PbGe8C [R3m, no. 160] by MACE-MPA-0 (machine-learned potential) => shear modulus (Hill average) 21.29 GPa, Young's modulus (Hill average) 56.79 GPa, elastic constant C11 89.16 GPa, elastic constant C12 38.78 GPa, elastic constant C13 39.71 GPa, elastic constant C33 98.71 GPa
Sn2Ni2NbY [R3m, no. 160] by MACE-MPA-0 (machine-learned potential) => shear modulus (Hill average) 60.34 GPa, Young's modulus (Hill average) 154.4 GPa, elastic constant C11 200.0 GPa, elastic constant C12 75.41 GPa, elastic constant C13 78.88 GPa, elastic constant C33 185.4 GPa